First-principles data

## CaRhH₃ (space group Pm3̄m)
r²SCAN, harmonic results
lowest Γ-point optical phonon frequency (r2SCAN, negative if imaginary): 171 cm-1
highest Γ-point phonon frequency without LO-TO splitting (r2SCAN): 1243 cm-1
lowest wavenumber of the cell-doubling phonons calculated with r2SCAN (negative if imaginary): 105 cm-1
r2SCAN imaginary soft-mode frequency (most negative value, 0 if none): 0 cm-1
maximum phonon frequency (r2SCAN): 1429 cm-1
mode-averaged phonon frequency ω_avg from the r2SCAN meta-GGA: 630 cm-1

## LiV₂TcO₉ (space group P4/n)
r2SCAN results
remark: without LO-TO splitting
top zone-centre optical mode: 1073 cm-1

## PdTeS (space group Pca21)
PBEsol results
mean atomic volume: 21.3 Å³ per atom

## B11 ZrAg (space group P4/nmm)
r2SCAN results
plasma energy ħω_p (r2SCAN): 4.50 eV
line resistivity at 8 nm linewidth and 300 K (square cross-section, r2SCAN): 29.8 μΩ cm
phonon-limited resistivity at 77 K from the Ziman formula (r2SCAN): 2.75 μΩ cm
temperature coefficient of the phonon-limited resistivity at room temperature in r2SCAN: 0.36 % per K
Drude mean free time of electrons at room temperature from the r2SCAN functional: 14.9 fs
resistivity anisotropy ρ_max/ρ_min: 1.18

## Na₂HgF₂ (space group I4/mmm)
r²SCAN+rVV10 results
calculated energy gap: 0.00 eV

## PdH (space group R-3m)
r2SCAN results
formation energy: -0.06 eV per atom

## LiAlS₂ (space group Pna2₁)
r²SCAN+rVV10 results
mean atomic volume: 19.6 Å³ per atom

## BrCl₃ (space group R3̄)
r²SCAN+rVV10 results
formation energy: -0.10 eV per atom

## RbAuTe (space group Pmma)
r2SCAN results
static dielectric constant: 9.2

## YRuGe (space group P4/nmm)
r2SCAN results
mean atomic volume: 19.8 Å³ per atom

## Rh₄As (space group Cmmm)
r2SCAN results
hyperbolic window width ΔE: 0.00 eV
CIE 1976 a,b chroma: 1
perceptual lightness L*: 84
red–green coordinate a*: -1
b* (yellowness/blueness): 0.00
smallest principal plasma frequency ħω_p: 3.56 eV

## Cs₂InTe₂Se₂ (space group P4̄m2)
r²SCAN+rVV10 results
smallest principal plasma frequency ħω_p: 0.32 eV
solar-weighted absorptance of a planar surface: 48 %
plasmonic quality factor −ε1/ε2 at 633 nm: 0.35
reflectance at 633 nm: 56 %